Simulation summary

Q: What does r2SCAN give for rhombohedral CePmN2 (R-3m)?
A: The heat of formation is -1.70 eV atom⁻¹.

Task: estimate the r2SCAN+rVV10 result for the (010) orthorhombic MgZnSe2 surface (Pmn2_1).
Answer: ionisation energy 6.44 eV